Simulation summary

Crystal & Symmetry & System & Functional & Near-Fermi-level density of states (DOS, window half-width ≈ 0.4 eV) [states/eV per atom] \\
\hline
tantalum tungsten telluride (Ta$_4$WTe$_{10}$) & No. 8 & V$_{\mathrm{Te}}^{0}$ (site 2 of 10), 45-atom supercell & r²SCAN+rVV10 & 0.506 \\
intermetallic LaRuIn$_5$ & No. 123 & Ru$_{\mathrm{i}}^{0}$, 28-atom supercell & vdW-DF3-opt2 & 0.511 \\
zirconium rhenium selenide (ZrReSe$_4$) & - & Bi$_{\mathrm{Re}}$ in a sheet, 1 out of 6 & DFT-PBEsol & 0.397 \\
barium platinum arsenide (BaPt$_3$As) & No. 15 & Au$_{\mathrm{Pt}}$ (9-fold site), 1 out of 18 & DFT-HSE06 & 0.350 \\